Calculated properties

formula; symmetry; method; result
TiIn₃Mn₃SbO₁₂; R3, No. 146; r²SCAN+U; decomposition energy (negative if stable) 21 meV/atom
Al₃AgK; I4mm, No. 107; r2SCAN; compression modulus 48 GPa
Be₂ZnS₃(010) surface; Cmc2₁, No. 36; r2SCAN; surface energy σ 0.58 J/m²
Al₁₂SrO₁₉; P6₃/mmc, No. 194; r2SCAN; atomic volume 9.2 Å³ per atom